Q: What does DD-PBE0 give for Cl on O's site in amorphous In-Ga-Zn oxide (In:Ga:Zn = 1:3:2) (at an O site originally bonded to Ga at 1.84 Å, Zn at 1.98 Å, Ga at 2.01 Å, Zn at 2.16 Å) (remark: a learned potential made the glass; not checked against measurements; one site in one model; a lower form of another sort isn't counted)?
A: The reaction energy for filling the oxygen vacancy with ½Cl2 (charge state 0 → +1, Fermi level at the CBM, negative if favorable) is -0.23 eV and the reaction energy for filling the oxygen vacancy with ½Cl2 (charge state +2 → +1, Fermi level at the CBM, negative if favorable) is -1.19 eV.

Q: What does r²SCAN give for N on O's site in amorphous In-Ga oxide (In:Ga = 3:1) (at an O site originally bonded to Ga at 1.91 Å, In at 2.20 Å, In at 2.21 Å, In at 2.33 Å) (remark: a learned potential made the glass; not checked against measurements, and a related check on crystals missed; one site in one model)?
A: The reaction energy for filling the oxygen vacancy with ½N2 (charge state 0 → -1, Fermi level at the CBM, negative if favorable) is 0.12 eV and the reaction energy for filling the oxygen vacancy with ½N2 (charge state +2 → -1, Fermi level at the CBM, negative if favorable) is 1.25 eV.

Q: What does HSE06 give for fluorine incorporated in place of oxygen in an amorphous InGaZnO4 network quenched at 270 kelvin per picosecond (at an O site originally bonded to Ga at 1.83 Å, Zn at 2.02 Å, In at 2.14 Å, In at 2.21 Å) (remark: a learned potential made the glass; not checked against measurements; one site in one model)?
A: The reaction energy for filling the oxygen vacancy with ½F2 (charge state 0 → +1, Fermi level at the CBM, negative if favorable) is -4.11 eV and the reaction energy for filling the oxygen vacancy with ½F2 (charge state +2 → +1, Fermi level at the CBM, negative if favorable) is -4.50 eV.

Q: What does DD-PBE0 give for F on O's site in amorphous In-Ga-Zn oxide (In:Ga:Zn = 2:3:1) (at an O site originally bonded to Ga at 1.83 Å, In at 2.01 Å, In at 2.33 Å) (remark: a learned potential made the glass; not checked against measurements; one site in one model)?
A: The reaction energy for filling the oxygen vacancy with ½F2 (charge state 0 → +1, Fermi level at the CBM, negative if favorable) is -2.88 eV and the reaction energy for filling the oxygen vacancy with ½F2 (charge state +2 → +1, Fermi level at the CBM, negative if favorable) is -5.62 eV.

Task: estimate the HSE06 result for fluorine incorporated in place of oxygen in an amorphous oxide of In, Ga and Zn in the atomic ratio 3:1:1 (at an O site originally bonded to In at 2.03 Å, In at 2.06 Å, In at 2.09 Å) (remark: a learned potential made the glass; not checked against measurements; one site in one model).
Answer: reaction energy for filling the oxygen vacancy with ½F2 (charge state 0 → +1, Fermi level at the CBM, negative if favorable) -4.56 eV and reaction energy for filling the oxygen vacancy with ½F2 (charge state +2 → +1, Fermi level at the CBM, negative if favorable) -4.34 eV

Task: estimate the HISS result for amorphous indium zinc oxide (1:2 In:Zn) with one O replaced by F (at an O site originally bonded to Zn at 1.95 Å, Zn at 1.98 Å, In at 2.17 Å, In at 2.28 Å) (remark: a learned potential made the glass; not checked against measurements; one site in one model).
Answer: reaction energy for filling the oxygen vacancy with ½F2 (charge state 0 → +1, Fermi level at the CBM, negative if favorable) -4.88 eV and reaction energy for filling the oxygen vacancy with ½F2 (charge state +2 → +1, Fermi level at the CBM, negative if favorable) -3.42 eV

Task: estimate the HSE06 (relaxed in HSE06) result for F on O's site in amorphous Ga-Zn oxide (Ga:Zn = 1:1) (at an O site originally bonded to Ga at 1.88 Å, Ga at 1.88 Å, Ga at 1.97 Å) (remark: a learned potential made the glass; not checked against measurements; one site in one model).
Answer: reaction energy for filling the oxygen vacancy with ½F2 (charge state 0 → +1, Fermi level at the CBM, negative if favorable) -3.72 eV and reaction energy for filling the oxygen vacancy with ½F2 (charge state +2 → +1, Fermi level at the CBM, negative if favorable) -4.77 eV

Task: estimate the HSE06 (relaxed in HSE06) result for N on O's site in amorphous In-Zn oxide (In:Zn = 2:1) (at an O site originally bonded to In at 2.05 Å, In at 2.10 Å, In at 2.20 Å, In at 2.34 Å) (remark: a learned potential made the glass; not checked against measurements, and a related check on crystals missed; one site in one model).
Answer: reaction energy for filling the oxygen vacancy with ½N2 (charge state 0 → -1, Fermi level at the CBM, negative if favorable) 2.31 eV and reaction energy for filling the oxygen vacancy with ½N2 (charge state +2 → -1, Fermi level at the CBM, negative if favorable) 3.87 eV

Q: What does HSE06 (relaxed in HSE06) give for chlorine incorporated in place of oxygen in an amorphous oxide of In, Ga and Zn in the atomic ratio 3:2:1 (at an O site originally bonded to Ga at 1.82 Å, Zn at 1.88 Å, In at 2.14 Å) (remark: a learned potential made the glass; not checked against measurements; one site in one model)?
A: The reaction energy for filling the oxygen vacancy with ½Cl2 (charge state 0 → +1, Fermi level at the CBM, negative if favorable) is -1.42 eV and the reaction energy for filling the oxygen vacancy with ½Cl2 (charge state +2 → +1, Fermi level at the CBM, negative if favorable) is -1.47 eV.

Task: estimate the HSE06 (relaxed in HSE06) result for fluorine incorporated in place of oxygen in an amorphous oxide of In, Ga and Zn in the atomic ratio 5:1:3 (at an O site originally bonded to Ga at 1.79 Å, Zn at 1.88 Å, In at 2.10 Å) (remark: a learned potential made the glass; not checked against measurements; one site in one model).
Answer: reaction energy for filling the oxygen vacancy with ½F2 (charge state 0 → +1, Fermi level at the CBM, negative if favorable) -4.45 eV and reaction energy for filling the oxygen vacancy with ½F2 (charge state +2 → +1, Fermi level at the CBM, negative if favorable) -3.91 eV

Q: What does r²SCAN give for amorphous indium gallium oxide (1:2 In:Ga) with one O replaced by F (at an O site originally bonded to Ga at 1.89 Å, Ga at 2.10 Å, In at 2.21 Å, In at 2.24 Å) (remark: a learned potential made the glass; not checked against measurements; one site in one model)?
A: The reaction energy for filling the oxygen vacancy with ½F2 (charge state 0 → +1, Fermi level at the CBM, negative if favorable) is -5.13 eV and the reaction energy for filling the oxygen vacancy with ½F2 (charge state +2 → +1, Fermi level at the CBM, negative if favorable) is -4.29 eV.

Q: What does HSE06 give for amorphous gallium zinc oxide (1:5 Ga:Zn) with one O replaced by F (at an O site originally bonded to Ga at 1.80 Å, Ga at 1.82 Å, Zn at 1.96 Å) (remark: a learned potential made the glass; not checked against measurements; one site in one model; a lower form of another sort isn't counted)?
A: The reaction energy for filling the oxygen vacancy with ½F2 (charge state 0 → +1, Fermi level at the CBM, negative if favorable) is -3.27 eV and the reaction energy for filling the oxygen vacancy with ½F2 (charge state +2 → +1, Fermi level at the CBM, negative if favorable) is -4.90 eV.